First-principles data

According to r2SCAN on HSE06 geometries, Ru on Ti's site in rutile TiO2 in P42/mnm (charge +3, spin 1/2, about Cs symmetry, nucleus: Ru with 6 O at 1.74 to 2.13 Å, part of the defect and with the most spin) (remark: transition-metal guests' couplings missed their lab check; the orbital term is left out, and may be large) has a one third of the trace of the ¹⁰¹Ru hyperfine tensor of 66.1 MHz and a ¹⁰¹Ru uniaxial hyperfine parameter (A∥ − A_iso)/2 of 29.0 MHz.

According to r2SCAN on HSE06 geometries, Ru_Ga in wurtzite GaN (charge +2, spin 1/2, about Cs symmetry, nucleus: Ru with 4 N at 1.88 to 1.93 Å, part of the defect and with the most spin) (remark: transition-metal guests' couplings missed their lab check; the orbital term is left out, and may be large) has a one third of the trace of the ¹⁰¹Ru hyperfine tensor of 47.8 MHz and a ¹⁰¹Ru uniaxial hyperfine parameter (A∥ − A_iso)/2 of -25.9 MHz.